Computed values

Calculations on BaNi₃Li₂ (#191) with HSE12s yield a lowest optical phonon frequency at Γ (imaginary shown as negative) of 28.71 cm-1.
With r²SCAN, we obtain for CsCaLaBr₆ (#149) a lowest optical phonon frequency at Γ (imaginary shown as negative) of 20.12 cm-1, a mean clamped-ion dielectric constant of 2.631, a polarization-averaged long-wavelength refractive index of 1.622 and an extraordinary minus ordinary refractive index of -0.067.
With GGA-PBEsol, we obtain for Ta2Pd (P4/nmm) (+1.5% shear strain between [001] and [100]) a lowest optical phonon frequency at Γ (imaginary shown as negative) of 82.30 cm-1.
With HSE, we obtain for Hf₂AlN MAX phase (#194) a lowest optical phonon frequency at Γ (imaginary shown as negative) of 61.15 cm-1.
Calculations on Al₂TeSe (#160) with rev-vdW-DF2 yield a lowest optical phonon frequency at Γ (imaginary shown as negative) of 55.02 cm-1.
Calculations on MAX-phase Mo₂GaC (ε_[1-100] = +2%, uniaxial) with r²SCAN yield a lowest optical phonon frequency at Γ (imaginary shown as negative) of 81.91 cm-1.
With r²SCAN, we obtain for BaCdOS (#186) a lowest optical phonon frequency at Γ (imaginary shown as negative) of 46.96 cm-1, an average lattice thermal conductivity at 300 K of 4.158 W/m-K, a phonon thermal conductivity κ_ph in the plane normal to c at 300 K of 4.544 W/m-K, a lattice thermal conductivity κ_L along c at 300 K of 3.387 W/m-K and an isotopically pure lattice thermal conductivity κ_pure at 300 K, averaged over x, y and z of 4.204 W/m-K.
With r²SCAN, we obtain for SrTiO₃ (#148) (-1.5% isotropic strain within the (10-10) plane) a lowest optical phonon frequency at Γ (imaginary shown as negative) of 140.5 cm-1, a mean clamped-ion dielectric constant of 4.323 and a polarization-averaged long-wavelength refractive index of 2.079. Measurements on unstrained SrTiO3 (Pm-3m) find an electronic permittivity of 6.1 (from refractive index squared) and a refractive index of 2.409 (single crystal, at 589 nm, Verneuil boule).
Calculations on Sr₂AuZn (#160) with GGA-PBEsol yield a lowest optical phonon frequency at Γ (imaginary shown as negative) of 71.25 cm-1.
Calculations on Rb₂LiInF₆ (#225) with r²SCAN yield a lowest optical phonon frequency at Γ (imaginary shown as negative) of 98.68 cm-1, a mean clamped-ion dielectric constant of 2.199, a polarization-averaged long-wavelength refractive index of 1.483 and an extraordinary minus ordinary refractive index of 0.000.
With SevenNet-0 (machine-learned potential), we obtain for Ba₂IrCu (#160) a lowest optical phonon frequency at Γ (imaginary shown as negative) of 48.24 cm-1.
Calculations on MgYIr4 (F-43m) with r²SCAN yield a lowest optical phonon frequency at Γ (imaginary shown as negative) of 44.34 cm-1.
With r²SCAN, we obtain for SnPbSi2O8 (P2/m) a lowest optical phonon frequency at Γ (imaginary shown as negative) of 114.6 cm-1.
Calculations on Be₂ZnHgS₄ (#111) (+1% isotropic strain within the (001) plane) with r²SCAN yield a lowest optical phonon frequency at Γ (imaginary shown as negative) of 66.36 cm-1, a mean clamped-ion dielectric constant of 5.885, a polarization-averaged long-wavelength refractive index of 2.426 and an extraordinary minus ordinary refractive index of 0.046.
Calculations on Zn₄SeS₃Cl₄ (#1) with r²SCAN yield a lowest optical phonon frequency at Γ (imaginary shown as negative) of 45.53 cm-1, a mean clamped-ion dielectric constant of 4.148 and a polarization-averaged long-wavelength refractive index of 2.037.
Calculations on InGa5As6 (P31m) with GGA-PBEsol yield a lowest optical phonon frequency at Γ (imaginary shown as negative) of 49.92 cm-1, an average lattice thermal conductivity at 300 K of 18.37 W/m-K, a phonon thermal conductivity κ_ph in the plane normal to c at 300 K of 17.92 W/m-K, a lattice thermal conductivity κ_L along c at 300 K of 19.28 W/m-K and an isotopically pure lattice thermal conductivity κ_pure at 300 K, averaged over x, y and z of 18.51 W/m-K.
Calculations on GaN (+3% (11-20) biaxial strain, out-of-plane dimension fixed) with GGA-PBEsol yield a lowest optical phonon frequency at Γ (imaginary shown as negative) of 136.7 cm-1, a mean clamped-ion dielectric constant of 6.322 and a polarization-averaged long-wavelength refractive index of 2.514. Experiment gives unstrained GaN (P63mc) an electronic permittivity of 5.3. Experiment gives unstrained GaN (hexagonal, P63mc) a refractive index of 2.4.
Calculations on Cs₂SrZn₂S₄ (#12) with r²SCAN yield a lowest optical phonon frequency at Γ (imaginary shown as negative) of 44.77 cm-1, a mean clamped-ion dielectric constant of 4.123 and a polarization-averaged long-wavelength refractive index of 2.031.
With GGA-PBEsol, we obtain for BeCd₂S₃ (#164) a lowest optical phonon frequency at Γ (imaginary shown as negative) of -176.4 cm-1.
Calculations on 1:2 ordered perovskite Ba₃CaTa₂O₉ with HSE yield a lowest optical phonon frequency at Γ (imaginary shown as negative) of 57.81 cm-1.
Calculations on AgYS₂ (#141) with optB88-vdW yield a lowest optical phonon frequency at Γ (imaginary shown as negative) of -38.18 cm-1.
With r²SCAN, we obtain for Pb₄ZnTeSe₄ (#87) a lowest optical phonon frequency at Γ (imaginary shown as negative) of -82.92 cm-1.
With PET-OMAD-S (machine-learned potential), we obtain for Lu₂AlGaW₂O₁₂ (#147) a lowest optical phonon frequency at Γ (imaginary shown as negative) of 87.09 cm-1.
With SevenNet-l3i5 (machine-learned potential), we obtain for RbCrS₂ (#160) (-1% isotropic strain within the (10-10) plane) a lowest optical phonon frequency at Γ (imaginary shown as negative) of 78.41 cm-1.